Computed values

With r²SCAN, we obtain for K₂Cu₂(SO₄)₃ (P2₁2₁2₁, no. 19) a hole mass along the a-axis of 1.4 mₑ.
With r²SCAN, we obtain for ordered MgSe₀.₅S₀.₅ (I4̄2d, no. 122) a hole effective mass in the ab plane of 1.8 mₑ and a hole effective mass along [001] of 1.5 mₑ.